ordered Mg2Si0.5Ge0.5 (space group No. 123) by LDA -> atomic volume 20.6 Å³/atom
fluorite-type CoSi2, (1 1 0) face, 5.6 Å film by PBE -> WF 4.90 eV; vs lab value: CoSi2 (Fm-3m): work function = 4.4 eV (approximate mid-value of reported values)
ordered Hg0.5Zn0.5Te (space group No. 156) by PBEsol -> unit-cell edge length a 4.435 Å, cell length c 7.327 Å, mass density 6.935 g/cm³, nearest-neighbor distance averaged over all atoms 2.685 Å, average bond length from Te to its 4 closest atoms 2.729 Å
4H-ZnS (space group P63mc), Al substituting for Zn (site 1 of 2), 1 in 16 by PBE (remark: doubtful) -> net magnetic moment of the simulation cell (spin only) 0.126 μB, max. atomic spin moment ms 0.009 μB